First-principles data

When vanadium (V, which isn't a vacancy) on As's site in monoclinic As2Se3 (P21/c) (on the 4e site with 3 Se neighbours at a mean 2.42 Å) is calculated with r2SCAN+rVV10, the distance from the V atom to its nearest neighbour, Se (charge +1) is 2.32 Å, the displacement of the V atom from the lattice site (charge +1) is 0.48 Å, the distance from the V atom to its nearest neighbour, Se (charge 0) is 2.37 Å, the displacement of the V atom from the lattice site (charge 0) is 0.15 Å, the distance from the V atom to its nearest neighbour, Se (charge -1) is 2.53 Å and the displacement of the V atom from the lattice site (charge -1) is 0.36 Å.